Computed values

HSE06 on r2SCAN geometries predicts that an O atom (bonded to 1 Ga and 3 Zn; 3.25 Å from the defect) at an O vacancy holding one H (charge +1; as H on metal; the missing O was bonded to 2 In and 2 Zn; nearest metals In at 1.9 Å, In at 2.4 Å, Zn at 2.8 Å, Zn at 2.8 Å and Zn at 3.0 Å) in amorphous phase of InGaZnO₄ (270 K/ps quench) (remark: such values missed their lab check; a learned potential made the glass) has a quadrupole coupling C_Q of ¹⁷O of 3.09 MHz.
LAK on r2SCAN geometries predicts that an O atom (bonded to 1 In and 2 Zn; 3.69 Å from the defect) at interstitial H (charge -1; as a hydroxyl; nearest metals Zn at 2.4 Å, Zn at 2.4 Å, Ga at 3.1 Å, In at 3.4 Å and Ga at 3.4 Å) in amorphous InGaZnO_x (In/Ga/Zn molar ratio 1/1/4) (remark: such values missed their lab check; a learned potential made the glass; metals trap two of the electrons, and in HSE06 such forms are almost never as stable as charge +1) has a quadrupole coupling C_Q of ¹⁷O of 4.29 MHz.
HSE06 on r2SCAN geometries gives an O atom (bonded to 3 In and 1 Zn at 2.05 to 2.24 Å) in amorphous In-Zn mixed oxide with a molar In-to-Zn ratio of 2:1 (quenched, defect-free, sample ID 1) (remark: such values missed their lab check; a learned potential made the glass) a quadrupole coupling C_Q of ¹⁷O of 3.32 MHz.
HSE06 on r2SCAN geometries gives an O atom (bonded to 3 In and 1 Zn; 3.48 Å from the defect) at interstitial H (charge -1; as a hydroxyl; nearest metals In at 2.6 Å, In at 2.6 Å, In at 2.6 Å, In at 2.7 Å and In at 3.4 Å) in amorphous InGaZnO_x (In/Ga/Zn molar ratio 10/1/1) (remark: such values missed their lab check; a learned potential made the glass; it may ionize in a larger cell; metals trap two of the electrons, and in HSE06 such forms are almost never as stable as charge +1) a quadrupole coupling C_Q of ¹⁷O of 1.92 MHz.
HSE06 on r2SCAN geometries predicts that an O atom (bonded to 3 In and 1 Ga at 1.88 to 2.28 Å) in amorphous InGaZnO_x (In/Ga/Zn molar ratio 3/1/2) (quenched, defect-free, sample ID 1) (remark: such values missed their lab check; a learned potential made the glass) has a quadrupole coupling C_Q of ¹⁷O of -3.05 MHz.
LAK on r2SCAN geometries predicts that an O atom (bonded to 1 In and 2 Ga; 2.77 Å from the defect) at an O vacancy holding one H (charge -1; as H on metal; the missing O was bonded to 1 In and 3 Ga; nearest metals Ga at 1.5 Å, Ga at 2.1 Å, Ga at 2.1 Å, In at 2.3 Å and In at 3.5 Å) in amorphous In-Ga oxide (In:Ga = 1:5) (remark: such values missed their lab check; a learned potential made the glass; metals trap two of the electrons, and in HSE06 such forms are almost never as stable as charge +1) has a quadrupole coupling C_Q of ¹⁷O of 4.72 MHz.
LAK on r2SCAN geometries gives an O atom (bonded to 2 In and 1 Zn; 3.10 Å from the defect) at an O vacancy holding one H (charge -1; as H on metal; the missing O was bonded to 3 In; nearest metals In at 1.9 Å, In at 2.2 Å, In at 2.4 Å, In at 2.5 Å and Ga at 3.6 Å) in amorphous In-Ga-Zn oxide (In:Ga:Zn = 5:1:6) (remark: such values missed their lab check; a learned potential made the glass; it may ionize in a larger cell; metals trap two of the electrons, and in HSE06 such forms are almost never as stable as charge +1; includes a lasting rearrangement of the glass) a quadrupole coupling C_Q of ¹⁷O of 4.57 MHz.
LAK on r2SCAN geometries predicts that an O atom (bonded to 3 Ga and 1 Zn; to 2 Ga and 1 Zn without the defect; 2.83 Å from the defect) at interstitial H (charge -1; as H on metal; nearest metals Ga at 1.6 Å, Zn at 1.8 Å, Ga at 2.9 Å, Ga at 3.2 Å and Zn at 3.2 Å) in amorphous Ga-Zn oxide (Ga:Zn = 2:1) (remark: such values missed their lab check; a learned potential made the glass; usually not the lowest form at this charge; includes a lasting rearrangement of the glass) has a quadrupole coupling C_Q of ¹⁷O of 2.97 MHz.